First-principles data

| Compound | System | Functional | Remark | Energy of the transition state relative to the neutral site alone and HCl in the gas [eV] |
|---|---|---|---|---|
| normal Si-O bond close to the Si(001)/SiO2 interface | 0.7 Å into the amorphous SiO2 from interface 1, total charge 0, reaction: among the atoms of Si-O + HCl, a step that breaks Cl-H and forms Si-Cl and O-H | RPBE | one path at one site in one model; a more direct path may be much lower; not checked against measurements | 2.11 |